DFT results

Calculations on the band of the O-H stretch of hydrogen-bonded OH bonded to Hf and Si (one mode per cell) at the reacting site before the step O-HfCl3* + O → O-HfOCl2* + Cl (earlier: HfCl4 binds at O-H and loses Cl as HCl) on hydroxylated α-cristobalite SiO2(101) (single silanols, 4.9 OH/nm²) (1.6 nm² per periodic cell) with PBEsol (remark: not checked against measurements) yield an IIR per cell (E ⊥ surface) of 2.2 km/mol.